Calculated properties

rev-vdW-DF2 gives monoclinic SiO2 (space group Cc) (-2.4% uniaxial strain along [010]) a strain energy per atom of 1.662 meV/atom and a longitudinal stress in uniaxial tension (+) or compression (−) of -1.570 GPa.
PBE+D3(BJ) gives monoclinic GeSSe (space group Pc) a harmonic average of the effective mass of holes over crystal directions of 0.530 m0.
DFT (PBE) predicts that cubic ordered Ba0.75Sr0.25O (space group Pm-3m) (+4.5% uniaxial strain along [001], other dimensions held) has an electron effective mass of 0.53 m0.
DFT (PBEsol) predicts that vacancy-ordered double perovskite Cs2SnCl6 (+0.8% uniaxial strain along [001]) has an electron effective mass of 0.55 m0.